HSE06 hybrid DFT gives the (11-20) surface of Y4ZnC2Bi (space group P-6m2) (3.6 Å film) (remark: doubtful: it includes the strain energy of another functional's geometry) a surface energy of 0.88 J/m². HSE06 hybrid DFT predicts that the (11-20) surface of CaZrNi2Sb2 (space group R3m) (8.7 Å film) has a calculated band gap of 0.67 eV. SOGGA gives a neutral Mg vacancy in MgLaZnIn2 (space group I-4m2) (25-atom cell, from the pure elements) (remark: doubtful: it includes the strain energy of another functional's geometry) a formation energy of 0.59 eV. DFT (PBEsol) gives tetragonal Ni2ZrSi2 (space group I4/mmm) a density of states within about 0.4 eV of the Fermi level of 0.606 states/eV per atom. r2SCAN meta-GGA predicts that monoclinic PdPtTe2Se2 (010) (space group P2_1/c) (t_film = 6.5 Å) has a mean distance to the nearest neighbour of 2.568 Å, a distance between the film's outermost nuclei of 5.407 Å and a shortest distance between two atoms of 2.502 Å. vdW-DF-C09 predicts that hexagonal Nb3Se4 (0001) (space group P6_3/m) (t_film = 3.4 Å) (remark: doubtful: it includes the strain energy of another functional's geometry) has a surface energy of 0.90 J/m². Measurements on undoped SrTa2O6 (orthorhombic, Pnma) find a band gap of 4.4 eV. HSE06 hybrid DFT gives Re substituting for Ta in SrTa2O6 (space group Pnma) (1 in 8) a calculated widest gap near the Fermi level of 1.842 eV, a calculated gap between filled and empty levels of 1.444 eV and a net spin moment of the cell of 2 μB. BEEF-vdW predicts that Cs substituting for Ba in BaSi2 (space group P4332) (1 in 16) has a calculated gap between filled and empty levels of 0.000 eV.